Simulation summary

The reaction MoOCl4 → MoOCl3* + Cl* on (0001) face of ruthenium with atomic oxygen adsorbed in one of every four hcp hollows (2×2 periodicity) (lateral cell area: 1.01 nm²) was studied in optB88-vdW//r2SCAN+rVV10 (remark: not checked against measurements), where its reaction energy to the adsorbed products relative to the separated reactants (annealed surface) equals -3.66 eV.
Within rev-vdW-DF2, Cu(C2H5)* + H* → Cu* + C2H6* on Cu(111) (remark: this method puts whole depositions too far uphill) is found to have a reaction energy for separately adsorbed reactants and products of -0.58 eV.